Calculated properties

Formula  Symmetry  System  Method  Remark  Result
Br loss from GeHBr⁺ to give GeH⁺ in the gas phase  -  -  ωB97M-V//ωB97X-D3(BJ)  not checked against measurements  E_diss at 0 K 1.86 eV
NbAs  I41md  free-standing 1.77 nm thick (001) film, 12 atomic layers, unlike faces with the top one Nb-terminated, with 8.3 N atoms/nm² adsorbed in an ordered layer on the top face, 300 K, current along the less conductive in-plane <100> axis  DFT-r2SCAN  not checked against measurements  G_ball/W 6.02 G₀/nm; Sharvin conductance per unit cross section GSh/A 0.264 ×10¹⁵ S/m²; ballistic conductance per area normalized to the bulk value 5.23; ratio of electrical conductivity to that of the bulk for a common constant relaxation time 4.11
GaAs  F-43m, no. 216  sheared along [001] on (110), cell otherwise free to relax  DFT-PBEsol  not checked against measurements; the crystal gives way abruptly  γ_eng at τ_peak 29.8 %
TiN(111) fully covered by NH groups sitting where the next N atoms would be  -  MoCl5 adsorbed, cell footprint 0.93 nm², gas pressure set to 10 Pa  transition-state theory on r²SCAN+rVV10  not checked against measurements; crowded by its periodic images; the adsorbed molecule is an ion  log10(θ) at adsorption-desorption equilibrium for the intact molecule, 250 °C, reactions ignored 0.0
gas-phase reaction e + SnHCl → SnH + Cl⁺ + 2e  -  -  B2GP-PLYP-D3(BJ)//ωB97X-D3(BJ)  not checked against measurements  0 K thermochemical limit for the reaction 16.71 eV
2nd TS for Si-O cleavage with HF2⁻(aq) as the etching species and the SiF3-OSiH3 cluster standing in for SiO2  -  3 further explicit waters, etchant at 1 mol/L, associative path; at this point: Si-F forms and 2 H transfers  ωB97M-V/SMD//B3LYP-D4  -  Si–O(leaving group) Wiberg bond index 0.63; partial charge on the central Si from IAO population analysis 2.03 e; IAO charge q(O) of the leaving atom -1.01 e; Wiberg bond order of the Si–F bond being formed 0.07
splitting of cyclo[CH(SiH)CHCHCHCH] into cyclo[CH(Si)CHCHCHCH] and atomic hydrogen on silicon-terminated PtSi(011) (all species adsorbed, axes b < a < c)  -  -  optB88-vdW//rev-vdW-DF2  not checked against measurements  energy change of the surface reaction, each species adsorbed on its own -0.14 eV
nitrogen vacancy near the Al2O3/Al0.25Ga0.75N(0001) interface  -  1.5 Å into the Al0.25Ga0.75N from interface 1, the Ga face, (0001), of Al0.25Ga0.75N against Al2O3, total charge +2, reaction: H in the N vacancy → the vacancy + H on a nearby anion  HISS  one path at one site in one model; the products have a lower arrangement; not checked against measurements  reverse reaction barrier 1.09 eV; total-energy change from initial to final state 0.88 eV